compound; functional; remark; result
2D heterostructure PtS2/MoO3; r²SCAN+rVV10; unreliable, as it has next to no gap; "interface spacing 2.869 Å; interface dipole barrier -0.027 eV"
1L GeSe/Pd(100) interface; r²SCAN+rVV10; the sheet didn't stay whole; interfacial separation d_int 1.652 Å